DD-PBE0 on HSE06 geometries predicts that the complex formed by Fe replacing Ga and the N self-interstitial in hexagonal GaN (charge -1, spin 3/2, about Cs symmetry, nucleus: Ga with 4 N at 1.91 to 1.98 Å, 3.24 Å from the atom with the most spin, mean of 2 alike) (remark: the isotropic part lacks core polarization) has a gallium-69 contact hyperfine constant of 7.65 MHz and a dipolar hyperfine coupling T(⁶⁹Ga) (A∥ = A<sub>iso</sub> + 2T) of 0.74 MHz.